DFT results

- CdHgTe2 (P3m1), point defect Au_{Hg} (site 2 of 2), sublattice concentration 1/8: TM (remark: doubtful) total spin magnetic moment of the cell 0.379 Bohr magnetons, maximum spin magnetic moment on a single atom 0.045 Bohr magnetons